DFT results

WC predicts that a neutral missing C atom (VC) in rhodochrosite (MnCO3) (40-atom host supercell) has a net spin moment of the cell of 2 μB and a largest spin moment on one atom of 4.558 μB. HISS predicts that a Si substitutional on Ni (SiNi) in Ni3Sn-type Ni3In (1/18 substitution) (remark: doubtful) has a net spin moment of the cell of 11.01 μB. optB86b-vdW predicts that a Rh substitutional on Si (RhSi) in ZrSiO4 [I41/amd] (doped with 25% rhodium) has a net spin moment of the cell of 1 μB and a largest spin moment on one atom of 0.566 μB. r²SCAN gives a vanadium substitutional on Mo in 2H-MoTe2 (1/8 substitution) a net spin moment of the cell of 0.917 μB and a largest spin moment on one atom of 0.903 μB. r2SCAN+rVV10 predicts that a Fe substitutional on vanadium (Fe_V) (10-fold site) in SrV3O7 [Pmmn] (1/12 substitution) has a net spin moment of the cell of 15 μB and a largest spin moment on one atom of 3.573 μB. vdW-DF predicts that Br substituting for O (site 4 of 4) in C2HO2 [P21/m] (1 in 16) has a net spin moment of the cell of 1 μB and a largest spin moment on one atom of 0.358 μB. HISS predicts that a Ti substitutional on Y (TiY) in YAg2Si2 [I4/mmm] (1/5 substitution) (remark: doubtful) has a net spin moment of the cell of 1.228 μB. MS1 predicts that a Cd substitutional on Na (CdNa) (site 1 of 2) in Na3TaS4 [I-42m] (1/15 substitution) has a net spin moment of the cell of 1 μB and a largest spin moment on one atom of 0.142 μB. vdW-DF-cx+U predicts that an In substitutional on Pd (InPd) in BaLa2PdO5 [P4/mbm] (1/4 substitution) has a net spin moment of the cell of 0.999 μB and a largest spin moment on one atom of 0.608 μB. mBJ predicts that bismuth incorporated on the aluminum sublattice in Al2Ru [I4/mmm] (1/18 substitution) (remark: doubtful: the moment doesn't fit the electron count, so bands are partly filled on this k-mesh) has a net spin moment of the cell of 1.202 μB and a largest spin moment on one atom of 0.160 μB. OFR2 predicts that a Re substitutional on Ge (ReGe) in In2Ge2O7 [Fd-3m] (1/8 substitution) (remark: doubtful: the moment doesn't fit the electron count, so bands are partly filled on this k-mesh) has a net spin moment of the cell of 2.889 μB and a largest spin moment on one atom of 2.250 μB. r²SCAN predicts that a neutral missing F atom (VF) (11-fold site) in Pb4F7I [Cmcm] (24-atom host supercell) has a net spin moment of the cell of 1 μB and a largest spin moment on one atom of 0.076 μB.